cubic TlY3C (space group #221), on the lattice of Sc3TlC by DFT-r2SCAN → Hill-averaged Poisson ratio 0.258, isotropic aggregate V_P 6.207 km/s, polycrystalline transverse sound velocity 3.547 km/s, Debye temperature from elastic constants 441.6 K